Computed values

Formula; System; Functional; Distance between Li and its nearest neighbor Te in the 0 charge state [Å]; Δr(Li) from the lattice site, q = 0 [Å]; Distance between Li and its nearest neighbor Te in the -2 charge state [Å]; Δr(Li) from the lattice site, q = -2 [Å]
α-arsenic(III) telluride; Li at the As position, Wyckoff position 4i, 3-fold coordinated by Te, average bond length 2.67 Å; HSE06; 2.85; 0.44; 2.69; 0.30